Computed values

| compound | functional | bulk modulus B [GPa] |
|---|---|---|
| B19 RhMo | r2SCAN meta-GGA | 287 |